Simulation summary

We ran PBEsol with a finer k-mesh on r²SCAN+rVV10 geometries on the Ru/o-Hf0.5Zr0.5O2/Ru stack in short circuit ((111)-oriented Pca2_1 film, (0001)-oriented metal) (6 cation planes thick, ordered alloy, hcp Ru strained to fit the film, abrupt single-domain model, polarization counted from cubic fluorite, with 1/4 O removed for each outermost cation at its top interface, at the bottom electrode) (remark: the same calculation in r2SCAN+rVV10 missed its lab check; includes any change in the interface's bonding) and found that its change in the electron barrier on polarization switching (pointing away from the electrode minus toward it) is -0.21 eV.
We ran RPBE on r²SCAN+rVV10 geometries on the Ti/o-Hf0.5Zr0.5O2/Ti stack in short circuit ((111)-oriented Pca2_1 film, (0001)-oriented metal) (6 cation planes thick, ordered alloy, hcp Ti strained to fit the film, abrupt single-domain model, polarization counted from cubic fluorite) (remark: the same calculation in r2SCAN+rVV10 missed its lab check; the electrode is strained by up to 7.9%; an electrode reconstructed; includes any change in the interface's bonding) and found that its change in the electron barrier on polarization switching (pointing away from the electrode minus toward it) is -0.11 eV.
We ran PBEsol on r²SCAN+rVV10 geometries on the W/o-Hf0.5Zr0.5O2/W stack in short circuit ((001)-oriented Pca2_1 film, (110)-oriented metal) (8 cation planes thick, ordered alloy, bcc W strained to fit the film, abrupt single-domain model, polarization counted from cubic fluorite, with 1/6 O added for each outermost cation at its top interface, at the bottom electrode) (remark: the same calculation in r2SCAN+rVV10 missed its lab check; includes any change in the interface's bonding) and found that its change in the electron barrier on polarization switching (pointing away from the electrode minus toward it) is -0.25 eV.
We ran r²SCAN+rVV10 on a wurtzite Ga0.67Sc0.33N(0001) capacitor with Mo-terminated MoN(0001) electrodes under short-circuit boundary conditions (8 cation planes thick, ordered alloy with zigzag chains of the rarer cation, NiAs-type MoN strained to fit the film, single domain) (remark: this method missed its lab check; an interface reacted; includes any change in the interface's bonding) and found that its change in the electron barrier on polarization switching (pointing away from the electrode minus toward it) is -0.03 eV, its change in the electron barrier on polarization switching (pointing away from the electrode minus toward it, scaled to a thick film) is -0.03 eV and its effective screening length is -0.001 Å.